Calculated properties

formula, space group, case, functional, remark, result
S on O's site near the interface of amorphous HfO2 on monolayer MoS2, -, "5.5 Å into the amorphous HfO2 from interface 2, at a site bonded to 3 Hf", HISS, one site in one model; not converged with the cell's size; its depth differs with its charge; the same calculation in HSE06 missed its lab check, (+4/+2) charge transition level above the VBM of monolayer MoS₂ 1.47 eV; (+2/0) charge transition level above the VBM of monolayer MoS₂ 1.92 eV
α-cristobalite SiO2(101) with 4.9 single silanols per nm², -, "reaction O-Ta(OEt)4* + H2O → O-Ta(OH)(OEt)3* + EtOH (co-reactant's ligand exchange; following O-H* + Ta(OEt)5 → O-Ta(OEt)4* + EtOH; the grafted Ta is bonded to one O and one OH of the surface), 1.63 nm² cell", rev-vdW-DF2//r²SCAN+rVV10, r2SCAN+rVV10 missed its lab check on barriers, E(TS) − E(adsorbed reactants) 0.30 eV; transition-state energy relative to the separated reactants -0.52 eV; back-reaction barrier from the surface-bound products 0.02 eV
"solid Nb(hmds)(CH2tBu)2(C3H9NSi) (CH2tBu has SMILES CC(C)(C)[CH2-], C3H9NSi has SMILES C[Si](C)(C)[N-2])", -, "hypothetical molecular crystal built by substitution into the Ta analogue's structure, P1̄, 4 f.u. per primitive cell", PBE0-D4//rev-vdW-DF2, the same calculation in rev-vdW-DF2 missed its lab check on differences between like compounds, electronic sublimation energy (no vibrational corrections) 109.3 kJ/mol; ΔH_sub(298 K) estimated as ΔE_static − 2RT 104.3 kJ/mol; D4 dispersion correction to the static sublimation energy 134.0 kJ/mol
InGaZnO4 (R3m) with Sb on 25% of the Zn sites (3.1×10²¹ cm⁻³), -, "crystal with Ga and Zn in separate layers, periodic array of neutral dopants, at the undoped r2SCAN lattice, site symmetry 1, no spin-orbit coupling", r2SCAN, "not checked against measurements; the host is distorted throughout the cell; another form is close in energy, and other methods may prefer it", "CBM shift upon doping, with host-core alignment 0.769 eV; Bloch spectral weight of the CB edge 56 %; fraction of the conduction band edge state on antimony 14 %"
"bare tetragonal SrTiO3(001), SrO-ended", -, "ordered monolayer of the phosphonic acid C10H6F17O3P (R-PO(OH)2 → RPO3H* + H*, R = 1H,1H,2H,2H-perfluorodecyl, H* on a surface anion), surface density 3.3 molecules per nm², 1 in each cell", BEEF-vdW on rev-vdW-DF2 geometries, "this kind of calculation missed its lab check; such changes were mostly too negative; protons moved, so the layer isn't quite the equation's product; includes a rearrangement of the surface", "work function shift ΔΦ on coating (vacuum-level step, excluding band bending) 3.19 eV"
interstitial Pd inside the layer in free-standing monolayer 2H-MoSe2, -, -, HSE06, "the same atoms are lower as another defect; may be a broken-symmetry spin state; such sites, shapes and spins missed their lab check", "μ_spin, net, at charge -1 1 μ_B"
Si solute at the Σ13(510)[001] symmetric tilt grain boundary of fcc Cu, -, 1.02 solute atoms/nm², r2SCAN, this method missed its lab check, "segregation energy at the most favorable segregation site, referenced to the lowest-energy bulk Cu site (negative means segregation is favorable) -0.34 eV"
rutile tin dioxide, No. 136, "gallium atom occupying a tin lattice site next to hydrogen in an interstitial position (Ga_Sn–Hᵢ), q = +1, S = 1/2, approximately C1 symmetry", HSE06, -, combined contribution of all gallium atoms to the net spin magnetisation -0.01 electrons; combined contribution of all hydrogen atoms to the net spin magnetisation 0.00 electrons; combined contribution of all oxygen atoms to the net spin magnetisation 1.02 electrons; combined contribution of all tin atoms to the net spin magnetisation -0.01 electrons
NbN, P-6m2, "Sn migration by the vacancy mechanism, on Nb's site, paired with a vacancy of Nb, rich limits set by the pure elements or spontaneous vacancies, ignoring other compounds", optB86b-vdW on r²SCAN geometries, the same calculation in r2SCAN missed its lab check; diffusion in real samples may be far faster, Nb-rich activation energy for diffusion via equilibrium vacancies 6.55 eV; N-rich activation energy for diffusion via equilibrium vacancies 3.88 eV
amorphous In-Ga-Zn oxide (In:Ga:Zn = 1:3:2), -, "Ga atom (with a share of the trapped electrons; neighbours O at 1.85, 1.90 and 1.92 Å; nearest metal Ga at 2.44 Å; 1.75 Å from the defect) at an O vacancy (charge 0; the missing O was bonded to 1 In and 2 Ga; nearest metals Ga at 1.6 Å, Ga at 1.8 Å, In at 2.5 Å, Ga at 3.0 Å and Zn at 3.2 Å)", HSE06 on r²SCAN geometries, "such values missed their lab check; a learned potential made the glass; the sign means little, as η is near 1", C_Q (e²qQ/h) of ⁷¹Ga -20.5 MHz; quadrupole asymmetry parameter η 0.95
monoclinic hafnia, No. 14, "sulfur atom occupying an oxygen lattice site next to a zirconium atom occupying a hafnium lattice site (S_O–Zr_Hf), charge -1, spin 1/2, on the O site with 3 Hf at a mean 2.08 Å, about C1 symmetry, nucleus: Zr with 6 O at 2.18 to 2.28 Å and 1 S at 2.40 Å, part of the defect and with the most spin", DD-PBE0 on HSE06 geometries, "hardly checked against measurements for such a metal; much of the isotropic part may be the PAW potential's error; the isotropic part is numerically unsure by about 3 MHz; the orbital term is left out, and may be large; the isotropic part lacks core polarization", isotropic ⁹¹Zr HFCC 87.9 MHz
"O added to a Si dangling bond backed by two C and one N, near the interface between nitrided SiO₂ and the (112̄0) face of 4H-SiC", -, "depth 0.7 Å in 4H-SiC, interface 2", TASK, one site in one model; one charge is only metastable; a lower structure may be missing; the passivant also bonds to other atoms; the same calculation in HSE06 missed its lab check, +1/0 CTL referenced to the 4H-SiC VBM -1.57 eV
regular Si-Si bond site near the interface in model 2 of the SiO₂/Si(001) stack, -, "1.9 Å into the Si from interface 1, total charge 0, reaction: Si-Si + HCl → Si-Cl + H-Si", r²SCAN + transition-state theory with a kT/h prefactor, one path at one site in one model; not checked against measurements, "common logarithm of the forward rate coefficient in s⁻¹, with zero-point correction, at 125 °C 3.8; common logarithm of the forward rate coefficient in s⁻¹, with zero-point correction, at 400 °C 7.7; log10 of the reverse-reaction rate per second with zero-point vibrational energy correction, 125 °C -3.2; log10 of the reverse-reaction rate per second with zero-point vibrational energy correction, 400 °C 3.6"
"initially bare W(110), after adsorbing 7.1 I per nm²", -, "removal of one surface atom as WI(g), 0.85 nm² cell", r²SCAN+rVV10, not checked against measurements; an upper bound, "energy of removal at the most favourable site found, using surface ligands where any are needed 9.56 eV"
monoclinic gallium(III) oxide, -, "magnesium atom occupying a gallium lattice site next to a missing gallium atom (Mg_Ga–v_Ga), Ga sites with 4 O ligands, mean bond length 1.84 Å, and 6 O ligands, mean bond length 2.00 Å, net spin moment 2 μB when the charge is -2 and 1 μB when it is -3, metastable geometry at charge -2", DD-r²SCAN, the pair isn't bound at some charges; an unsure charge correction; its two charges lie on unlike sites, ΔQ (-2/-3) 2.89 amu^½ Å; maximum displacement of any atom between the q = -2 and q = -3 geometries 0.17 angstrom
In₂O₃ in the amorphous phase, -, "O atom (neighbours In at 2.10 Å (which has 5 O), In at 2.16 Å (6 O), In at 2.19 Å (6 O)), quenched configuration 2, free of defects, after an energy-lowering rearrangement, broadening width 1 eV, measured ZnO peak used as the energy calibration standard", r²SCAN with half a core hole, not checked against measurements; a learned potential made the glass, O K-edge absorption intensity at the top of peak 1 of 2 (as a cross section) 0.79 Mb; maximum cross-section σ_max of O K-edge absorption peak 2 of 2 1.03 Mb
reaction CoCp(CO)2(g) + 5 HCOOH(g) → Co(s) + 12 CO(g) + 15/2 H2(g), -, -, ωB97M(2) with measured sublimation enthalpies, the same calculation in ωB97M-V missed its lab check, ΔHr at 298 K 9.85 eV
amorphous In-Ga oxide (In:Ga = 1:5), -, "O atom (bonded to 2 In and 2 Ga at 1.93 to 2.40 Å), defect-free, quenched sample 7", HSE06 on r²SCAN geometries, "such values missed their lab check; a learned potential made the glass; the sign means little, as η is near 1", ¹⁷O quadrupole coupling constant (C_Q) 2.69 MHz
calcium fluoride, No. 225, argon in an interstitial position (Arᵢ), DD-RSH-CAM, a lower state may be missing; this method missed its lab check, sole stable charge state 0.00 e
interstitial La in amorphous Ta₂N, -, "relaxed from the largest voids, site-averaged", RPBE on r²SCAN geometries, "the same calculation in r2SCAN missed its lab check; a learned potential made the glass; other atoms move most in some hops; an estimate, as the glass settled further at some sites; single hops understate the barrier to diffusion", "insertion energy at the transition state of the easiest hop, with respect to bulk La 3.27 eV"
second intermediate in the aqueous cleavage of the Sc-O bond of Sc(OH)2(H2O)-OSi(OH)3 (a cluster model of a silicate of Sc) by H2O2 (keeping its O-O bond), -, "3 further explicit waters, etchant at 1 mol/L, a path on which the metal first binds the new group; at this point: with the bond whole and a new group other than water on the metal", B3LYP-D4/C-PCM, -, Sc(central)–O(leaving) bond length 2.055 angstrom
gaseous W(C2Me2)(CO)5, -, name: (2-butyne)pentacarbonyltungsten, binary-encounter-Bethe (BEB) theory on G0W0 levels//ωB97X-D3(BJ), not checked against measurements, peak electron-impact TICS 32.0 Å²; electron energy at the ionization cross section maximum 80 eV
amorphous In-Ga oxide (In:Ga = 2:1), -, "O atom (bonded to 4 In; 3.54 Å from the defect) at interstitial H (charge -1; as H on metal; nearest metals In at 1.8 Å, In at 2.0 Å, In at 2.1 Å, Ga at 3.2 Å and In at 3.5 Å)", r2SCAN, such values missed their lab check; a learned potential made the glass; usually not the lowest form at this charge, ¹⁷O quadrupole coupling constant (C_Q) 1.79 MHz; quadrupole asymmetry parameter η 0.53
"missing O atom with H added, near the boundary of amorphous La₂O₃ on amorphous SiO₂", -, "depth in a-La₂O₃ = 0.5 Å, relative to interface 1", r2SCAN, one site in one model; the defect moves or rebonds away from this site; a lower state of another sort isn't counted; a lower structure may be missing; the passivant doesn't stay bonded at the defect; includes a wider rearrangement of the stack; an unsure charge correction; not checked against measurements, energy gain on capture of a free H atom (positive if bound) without change of the charge state +2 3.97 eV
gaseous SnCpMe3, -, name: (cyclopentadienyl)trimethyltin, binary-encounter-Bethe (BEB) theory on G0W0 levels//ωB97X-D3(BJ), not checked against measurements, total cross section for ionization by electron impact at 10 eV 0.636 Å²; total cross section for ionization by electron impact at 12 eV 1.97 Å²; total cross section for ionization by electron impact at 15 eV 4.97 Å²; total cross section for ionization by electron impact at 20 eV 11.2 Å²; total cross section for ionization by electron impact at 30 eV 19.7 Å²; total cross section for ionization by electron impact at 50 eV 25.9 Å²
the reaction Ir(EtCp)(cod)* → Ir(cyclo[C(CHCH3)CHCHCHCH])(cod)* + H* on Ir(211) precovered with 7.7 NH per nm², -, "1.82 nm² cell, cod: 1,5-cyclooctadiene", harmonic transition-state theory on optB88-vdW//rev-vdW-DF2, "the same calculation in rev-vdW-DF2 missed its lab check on clean surfaces' barriers; an adsorbed state may be short-lived; may be too fast, as any rise to the separated fragments isn't counted", base-10 logarithm of the forward reaction rate constant in s⁻¹ at 200 °C -1.6; base-10 logarithm of the forward reaction rate constant in s⁻¹ at 300 °C 1.0; base-10 logarithm of the forward reaction rate constant in s⁻¹ at 400 °C 2.8
4H-silicon carbide, -, "scandium atom occupying a silicon lattice site next to a missing carbon atom (Sc_Si–v_C), C_h–Si_k site pair, total magnetization 0 μ_B (q = -1) and 1 μ_B (q = -2)", HISS + one-dimensional multiphonon theory with HSE06 coupling, "the spin is unsure; a lower electronic state was found; such values missed their lab check badly, and real capture can be far faster", direct MPE electron capture cross section at 300 K (initial charge -1) 4e-18 cm²
HCOOH adsorbed on Ru(0001) precovered with 2.9 tmm per nm², -, "1.02 nm² cell, tmm: trimethylenemethane", RPBE//rev-vdW-DF2, the same calculation in rev-vdW-DF2 missed its lab check on clean surfaces, adsorption energy E_ads (negative = bound) 1.06 eV; change in adsorption energy relative to the clean surface (positive = weaker binding) 1.24 eV
clean Si₀.₅Ge₀.₅(100) with the p(2×2) buckled-dimer reconstruction, -, "one impact of a neutral 50 eV Ar atom, normal impact, in-plane distance from the aim point 0.80 Å for outermost-layer Ge and 1.81 Å for Ge at depth 1.5 Å, sample at 0 K, depths referenced to the topmost host atom, negative outward", r²SCAN molecular dynamics, "one trajectory, not a mean", depth of the impinging particle after 24.1 fs of simulation time -0.66 angstrom; depth of the impinging particle after 30.4 fs of simulation time -0.35 angstrom; depth of the impinging particle after 42.5 fs of simulation time 0.15 angstrom; depth of the impinging particle after 75.5 fs of simulation time 0.70 angstrom; depth of the impinging particle after 198.7 fs of simulation time -0.75 angstrom; depth of the impinging particle after 276.7 fs of simulation time -1.86 angstrom
"Hg-doped GaAs (F-43m, 6.9×10²⁰ cm⁻³, 3.12% of Ga sites substituted)", -, "periodically doped with neutral impurities, r2SCAN cell parameters from before doping, excluding SOC", r2SCAN, the same calculation in HSE06 missed its lab check, "calculated Eg(charged) − Eg(neutral) for the undoped host with as many holes in jellium 0.006 eV; optical band gap widening (undoped host, same hole concentration, jellium background) 0.422 eV; hole effective mass from the plasma frequency (undoped host in jellium, same p) 0.411 mₑ; unscreened plasma frequency ħω_p (undoped host, same hole density, compensating jellium) 1.52 eV"
tetragonal PTO, No. 99, manganese in an interstitial position (Mnᵢ), r²SCAN with HSE06 band edges, a lower state may be missing; a further charge may be stable, highest thermodynamically stable charge state 3 e; lowest value of q among the stable charge states 0.00 e
non-crystalline In-Zn oxide of metal composition In:Zn = 1:1, -, "O atom (bonded to 2 In and 2 Zn at 1.94 to 2.27 Å), undefected host, quenched structure no. 5", r2SCAN, "such values missed their lab check; a learned potential made the glass; the sign means little, as η is near 1", ¹⁷O quadrupole coupling constant (C_Q) -0.86 MHz; quadrupole asymmetry parameter η 0.93